First-principles data

At the optB88-vdW on rev-vdW-DF2 geometries level, an ordered monolayer of the alcohol C8H18O (R-OH → RO* + ½ H2, R = octyl) on unmodified NiAl (110) surface (molecules packed at 3.46 per nm², 2 to a cell) (remark: not checked against measurements) shows an average reaction energy per adsorbate (uncoated surface and gas as reference, negative = favourable) of -1.81 eV. According to r²SCAN+rVV10, a rearranged form of bare C54-TiSi2(001), after adsorbing 11.5 Br per nm² (1.57 nm² cell) (remark: a rebuilt layer, which a real surface needn't reach) has a q_Si from Bader analysis before modification, averaged over surface Si that will bond to 1 added Br of -0.55 e, a mean net atomic charge (Bader) after modification, surface Si with 1 added Br neighbours of 0.12 e, a mean length of the intact back bonds to Si, Ti before the modification (surface Si bonded to 1 Br of the added atoms) of 2.550 Å and a mean length of the intact back bonds to Si, Ti after the modification (surface Si bonded to 1 Br of the added atoms) of 2.675 Å. At the PBEsol level, Hf migration by the vacancy mechanism in zinc-blende GaP (F-43m) (path: the lowest for long-range travel, on Ga's site, paired with a vacancy of Ga, charge -2) (remark: a rival form or path lies close; not checked against measurements) shows a minimum eigenvalue of ΔPij = Pij(saddle) − ⟨Pij(ground state)⟩, averaged over orientations, P being the elastic dipole tensor (positive for expansion) of -1.8 eV, a middle eigenvalue of ΔP = P_saddle − ⟨P_ground state⟩, with ⟨ ⟩ the average over orientations (positive for lattice expansion) of 3.3 eV and a highest principal value of the activation elastic dipole tensor (saddle point minus orientation-averaged ground state, positive for expansion) of 7.1 eV. According to r²SCAN, the recoil ejection of Br from the surface of clean Ge(100)-p(2×2) buckled-dimer surface after addition of 1.6 HBr per nm² (outermost Br atom with 1 Br-Ge bond to the surface, recoil along the outward surface normal, 1.28 nm² cell, 0 K) (remark: on a coarse k-mesh that may miss the band edges) has a theoretical Eg (slab, before recoil) of 0.78 eV. At the LDA level, PtSSe on PtSe2 with the Se plane at the interface (Se-Pt-S upward), sliding from AbC AcB to AbC BaC stacking (sites labeled bottom to top, uppercase for anions and lowercase for cations, strained to the same lattice parameter) (remark: not checked against measurements) shows a unit-cell parameter of 3.636 Å, a shift in the vacuum electrostatic potential step, Δ(V_above − V_below) of -223.7 mV, a reversible 2D polarisation P⊥ (half the absolute change in perpendicular dipole moment per unit area) of 0.990 pC/m, an interlayer sliding energy barrier Eb from AbC BaC stacking order of 35.59 meV per unit cell, an interlayer sliding barrier per area (AbC BaC start) of 3.108 meV/Å^2 and an interlayer sliding energy barrier Eb from AbC AcB stacking order of 32.46 meV per unit cell. At the rev-vdW-DF2 level, the Te_S + V_S pair on opposite faces of a free-standing 2H-WS2 monolayer shows a ground-state charge for electron chemical potential at midgap of 0.00 e. According to LAK on r²SCAN geometries, an O atom (neighbours Ga at 1.93 Å (which has 3 O), Zn at 2.06 Å (5 O), In at 2.11 Å (6 O), In at 2.30 Å (6 O); 3.07 Å from the defect) at an O vacancy (charge 0; the missing O was bonded to 1 In, 1 Ga and 1 Zn; nearest metals Ga at 1.7 Å, Zn at 1.9 Å, In at 2.4 Å, Zn at 3.0 Å and Zn at 3.5 Å) in amorphous oxide with a metal composition of In:Ga:Zn = 4:2:3 (remark: such values missed their lab check; a learned potential made the glass) has a ¹⁷O quadrupole coupling constant (C_Q) of -2.07 MHz and an EFG asymmetry parameter η of 0.61. According to r²SCAN, a Ta substitutional on Si (Ta_Si) in β-silicon nitride (P6_3/m) has a nearest-neighbour Ta–N distance, charge state +1 of 1.92 Å, a tantalum displacement from the lattice site in the +1 charge state of 0.13 Å, a nearest-neighbour Ta–N distance, charge state 0 of 1.95 Å, a tantalum displacement from the lattice site in the 0 charge state of 0.25 Å, a nearest-neighbour Ta–N distance, charge state -3 of 1.81 Å and a tantalum displacement from the lattice site in the -3 charge state of 0.80 Å. According to r²SCAN+rVV10, the band of the Si-O stretch of OH bonded to Hf and Si (mixed with the motion of the slab's own bonds; bend of OH bonded to Si; 2 modes per cell) at the reacting site after the step O-HfCl3* + N2H4 → O-HfCl2(NHNH2)* + HCl (earlier: HfCl4 binds at O-H and loses Cl as HCl) on SiO2(101) (α-cristobalite, 4.9 single silanols/nm²) (computational cell 1.6 nm² in area) (remark: the product may have lower forms) has a mean bond length ⟨r⟩ of the stretching bonds of 1.670 Å and an axial component of the bond's Cartesian interatomic force constant of 19.5 eV/Å². According to LDA on r²SCAN+rVV10 geometries, substitutional magnesium at the Hf site in the 180° polarization domain wall lying on (100) in Pca2_1 Hf0.5Zr0.5O2 (tetragonal pattern reversed, polar layers in register, cation planes alternating along c, charge -2, defect at (0, 0, 0) in the non-polar parent cell, one defect per 51 Å² of wall) (remark: not checked against measurements; the wall slides freely from some places; uncorrected for its images' field, which can attract the wall) has a binding energy between defect and domain wall, Eb > 0 for attraction of 0.293 eV. At the rev-vdW-DF2//r²SCAN+rVV10 level, the reaction Mn* + 2 Cl* + HNMe2(g) → Mn vacancy + MnCl(NMe2)(g) + HCl(g) at a top Mn atom (originally bonded to 5 Cl) on MnCl2(10-14) (1.58 nm² cell) (remark: r2SCAN+rVV10 missed its lab check on which materials etch) shows a total reaction energy per atom removed of 3.44 eV. At the PBEsol level, a single Ni atom adsorbed on Ta(100) (remark: the same calculation in r2SCAN+rVV10 missed its lab check on barriers) shows an activation energy for adatom hopping along the easiest direction of 1.321 eV and an exchange diffusion barrier with a surface atom of 1.766 eV. According to r²SCAN, an In atom (bonded to 6 O; 3.66 Å from the defect) at an O vacancy (charge +2; the missing O was bonded to 2 In and 2 Zn; nearest metals Zn at 2.1 Å, In at 2.4 Å, Zn at 2.5 Å, In at 2.7 Å and In at 3.2 Å) in amorphous In-Zn mixed oxide with a molar In-to-Zn ratio of 2:1 (remark: not checked against measurements; a learned potential made the glass; without the cell's charged background, about 0.2 eV higher per unit of positive charge; with the core hole its sign may differ) has an initial-state In 1s core-level binding energy shift relative to the In average in the defect-free film of 0.24 eV and an initial-state indium 1s core-electron binding energy minus that of the same atom without the defect of 0.29 eV. At the r²SCAN level, an O atom (bonded to 3 Ga and 1 Zn; 3.45 Å from the defect) at interstitial H (charge +1; as a hydroxyl; nearest metals Ga at 2.4 Å, Zn at 2.5 Å, Zn at 2.5 Å, Ga at 2.6 Å and Ga at 2.8 Å) in amorphous Ga-Zn mixed oxide with a molar Ga-to-Zn ratio of 5:1 (remark: not checked against measurements; a learned potential made the glass; without the cell's charged background, about 0.2 eV higher per unit of positive charge; with the core hole its sign may differ) shows an initial-state O 1s core-level binding energy shift relative to the O average in the defect-free film of 0.07 eV and an initial-state oxygen 1s core-electron binding energy minus that of the same atom without the defect of 0.10 eV. According to r²SCAN+rVV10, wurtzite AlN doped with O (6.25% of anion sites), charge-compensated by cation vacancies (2.08% of cation sites) ((0001) film at -2% biaxial strain, Al47N45O3 cell, uniform polarization reversal through the layered hexagonal structure) (remark: not checked against measurements) has an energy barrier to polarisation reversal, ΔEb of 566.6 meV per formula unit and an end-point energy difference of the switching path (final minus initial) at fixed dopant arrangement of 0.0 meV per formula unit. According to PBEsol on r²SCAN geometries, Bi migration by the vacancy mechanism in Ta2N (P-31m) (on Ta's site, paired with a vacancy of Ta, rich limits set by the pure elements or spontaneous vacancies, ignoring other compounds) (remark: the same calculation in r2SCAN missed its lab check; diffusion in real samples may be far faster) has a diffusion activation energy at the equilibrium vacancy concentration under Ta-rich conditions of 5.61 eV and a diffusion activation energy at the equilibrium vacancy concentration under N-rich conditions of 4.03 eV. At the r²SCAN with semicore states level, an In atom (bonded to 6 O at 2.09 to 2.34 Å) in amorphous oxide with a metal composition of In:Ga:Zn = 3:1:1 (pristine, quenched model 6) (remark: such values missed their lab check, which had only other elements; a learned potential made the glass; the sign means little, as η is near 1) shows a ¹¹⁵In quadrupolar coupling constant C_Q of 173 MHz. At the r²SCAN level, an O atom (neighbours Ga at 1.89 Å (which has 4 O), Ga at 1.89 Å (3 O), Zn at 1.97 Å (4 O); 3.04 Å from the defect) at an O vacancy (charge +1; the missing O was bonded to 2 Ga and 1 Zn; nearest metals Ga at 1.8 Å, Zn at 1.9 Å, Ga at 2.2 Å, Ga at 2.7 Å and Zn at 3.3 Å) in amorphous Ga-Zn oxide (Ga:Zn = 2:1) (remark: not checked against measurements; a learned potential made the glass; this form is never the stable one in HSE06) shows a ¹⁷O isotropic hfcc of -43.2 MHz, a ¹⁷O HFC tensor principal value of least magnitude of -32.7 MHz, a ¹⁷O hyperfine principal value (intermediate in magnitude) of -32.8 MHz and a ¹⁷O HFC tensor principal value of greatest magnitude of -64.1 MHz. According to r²SCAN molecular dynamics, one impact of a neutral 15 eV Ar atom on initially clean W(110) carrying 14.2 F per square nanometre (incident along the normal, aimed at a point 0.1 Å from the middle of the widest gap between the top atoms, on a line that passes 1.92 Å from F 1.6 Å above the top and 1.74 Å from F 1.2 Å above the top, slab at 0 K, depths below the host's highest atom, negative above it) (remark: one trajectory, not a mean) has a potential energy gain after 1.3 fs of -0.03 eV, a potential energy gain after 8.9 fs of 0.07 eV, a potential energy gain after 16.6 fs of 0.92 eV, a potential energy gain after 24.4 fs of 3.41 eV, a potential energy gain after 35 fs of 7.03 eV and a potential energy gain after 41.5 fs of 10.20 eV. According to r²SCAN+rVV10, a single S atom adsorbed on Ag(100) (remark: not checked against measurements) has an adsorption energy referenced to the isolated gas-phase atom (negative if bound) of -4.305 eV. According to r²SCAN, monoclinic (P21/c) Hf0.25Zr0.75O2 with Sr on 6.25% of the cation sites and compensating vacancies on 3.12% of the O sites (stress-free, one quasi-random Zr23Hf7Sr2O62 cell) (remark: not checked against measurements) has a ⟨ε∞⟩ of 4.67. According to HSE06, Mg on Hf's site next to W on Hf's site in HfZrO4 (Pc) (an ordered alloy, in its lowest form at each charge) (remark: the supercell may bias an open shell's anisotropy; not checked against measurements) has a ∂E^f/∂ε_biax, (001) plane, tensile ε > 0, q = -2, EF = VBM of 28 meV/% and a ∂E_form/∂ε for [100] uniaxial loading with free lateral relaxation, tensile strain positive, charge -2, Fermi energy at the VBM of 54 meV/%. According to PBEsol on HSE06 geometries, a Ni substitutional on Hf (Ni_Hf) in hafnon (hafnium orthosilicate) (charge -2, spin 1, about C2v symmetry, nucleus: Hf with 8 O at 2.06 to 2.31 Å, 3.43 Å from the atom with the most spin, mean of 2 alike) has a local spin population from Voronoi analysis of 0.002 electrons. At the PBEsol on rescaled r²SCAN geometries level, a suspended 0.81 nm diameter [110]-oriented nanowire of Mo3Al (Pm-3n) (24 atoms per unit cell, composition Al6Mo18, T = 300 K, transport along the wire axis) (remark: not checked against measurements; functionals differ widely on its moments; its moments gain little, and may vanish with more k-points) shows a ballistic conductance G with a rigid -0.2 eV shift of the Fermi level of 1.66 G₀, a ballistic conductance G with a rigid -0.1 eV shift of the Fermi level of 1.99 G₀, a ballistic conductance G with a rigid +0.1 eV shift of the Fermi level of 1.76 G₀ and a ballistic conductance G with a rigid +0.2 eV shift of the Fermi level of 1.17 G₀. At the rev-vdW-DF2 level, an ordered monolayer of the phosphonic acid C12H24F3O3P (R-PO(OH)2 → RPO3H* + ½ H2, R = 12,12,12-trifluorododecyl) on pristine Ir(111) (molecules packed at 3.93 per nm², 1 to a cell) (remark: not checked against measurements) shows a work function of the surface without the monolayer of 5.78 eV. According to HSE06, a Rh substitutional on Ge (Rh_Ge) in Ge4SeS3 (P-1) (ordered alloy, host site 2i (neighbors: 2 × S, 1 × Se, ⟨d⟩ = 2.48 Å)) has a nearest-neighbour Rh–S distance, charge state -2 of 2.33 Å, a rhodium displacement from the lattice site in the -2 charge state of 0.96 Å, a nearest-neighbour Rh–S distance, charge state -3 of 2.31 Å and a rhodium displacement from the lattice site in the -3 charge state of 1.02 Å. At the LC-ωPBE-D3(BJ)/SMD//B3LYP-D4 with no outer waters level, the aqueous conversion of [Sn(H3SiO4)(OH)(H2O)2] (seesaw, singlet, ligand bound by 1 O, protonated at O ×3) to [Sn(H3SiO4)(OH)(H2O)] (trigonal pyramidal, singlet, ligand bound by 1 O, protonated at O ×3) (balanced by liquid water; ligand, in any protonation state: silicate) (remark: not checked against measurements) shows a change in standard Gibbs free energy at 25 °C of -11.7 kJ mol⁻¹. According to LAK on r²SCAN geometries, a Ga atom (bonded to 4 O; 2.69 Å from the defect) at interstitial H (charge +1; as a hydroxyl; nearest metals In at 2.6 Å, Zn at 2.7 Å, In at 2.7 Å, Ga at 2.7 Å and In at 3.0 Å) in amorphous oxide with a metal composition of In:Ga:Zn = 2:1:2 (remark: such values missed their lab check; a learned potential made the glass) has a C_Q (e²qQ/h) of ⁷¹Ga of 19.1 MHz. According to harmonic transition-state theory on RPBE//rev-vdW-DF2, the reaction AlH2(acac)* → AlH2* + acac* on Pt(111) (acac: acetylacetonate) (remark: the path may rise further; only an estimate, as no saddle converged; further bonds break past the saddle; the reactant is unbound in this method, so this means little) has a log10 of the forward rate coefficient in s⁻¹ at 200 °C of 10.8, a log10 of the forward rate coefficient in s⁻¹ at 300 °C of 11.1 and a log10 of the forward rate coefficient in s⁻¹ at 400 °C of 11.3. According to LC-ωPBE-D3(BJ)/SMD//B3LYP-D4, Si nitride Si-N scission by H3PO4 (SiF3-NHSiH3 cluster, aqueous phase) (explicit solvation by 2 further H2O, 1 mol dm⁻³ etchant, by an associative mechanism) (remark: this method missed its lab check; the change with temperature is unreliable; rough, as its top isn't a saddle; ωB97M-V's Si-N barriers are far below those from measured etch rates) has a common logarithm of the transition-state theory (TST) rate per bond per second in 1 molar etchant at 80 °C of 5.3 and a common logarithm of the transition-state theory (TST) rate per bond per second in 1 molar etchant at 160 °C of 6.4. According to HISS, the C_Si–H complex near the interface between SiO2 and the polar faces of 4H-SiC (distance from interface 2 1.4 Å, within 4H-SiC, (000-1) C-face in contact with SiO2) (remark: one site in one model; not checked against measurements) has a binding energy of H relative to a free H atom (positive if bound), charge state +1 before and after binding of 3.48 eV, a binding energy of H relative to a free H atom (positive if bound), charge state 0 before and after binding of 1.90 eV, a binding energy of H relative to a free H atom (positive if bound), charge state -1 before and after binding of 2.51 eV, a BE w.r.t. free H atom (positive = bound, midgap EF in 4H-SiC) of 1.90 eV and a binding energy relative to an isolated H atom with the Fermi level at the conduction band minimum of 4H-SiC (positive = bound) of 2.24 eV. At the G0W0@r²SCAN + r²SCAN relaxation energies level, interstitial Pd (Pd_i) in Al8SbAs7 (F-43m) (chemically ordered alloy) (remark: a lower state may be missing; less sure for a partly filled d or f shell; not converged with the cell's size; not checked against measurements) shows a donor level (0/+1) above Ev of 0.22 eV.